DFT results

Task: estimate the ωB97M-V//ωB97X-D3(BJ) result for the gas-phase protolysis WH2Cp2 + CH3C(O)OH → WH(CH3C(O)O)Cp2 + H2 (remark: this method missed its lab check on transition metals' reaction enthalpies).
Answer: reaction enthalpy at 298 K -17.0 kJ/mol, Gibbs energy of reaction at 100 °C and 1 bar 3.8 kJ/mol, Gibbs energy of reaction at 200 °C and 1 bar 9.7 kJ/mol, Gibbs energy of reaction at 300 °C and 1 bar 15.4 kJ/mol and Gibbs energy of reaction at 400 °C and 1 bar 21.0 kJ/mol

Task: estimate the ωB97M-V//ωB97X-D3(BJ) result for the gas-phase ligand exchange W(CH3)F5 + Al(CH3)3 → W(CH3)2F4 + Al(CH3)2F (remark: not checked against measurements).
Answer: reaction enthalpy at 298 K -77.3 kJ/mol, Gibbs energy of reaction at 100 °C and 1 bar -75.6 kJ/mol, Gibbs energy of reaction at 200 °C and 1 bar -75.7 kJ/mol, Gibbs energy of reaction at 300 °C and 1 bar -75.8 kJ/mol and Gibbs energy of reaction at 400 °C and 1 bar -76.0 kJ/mol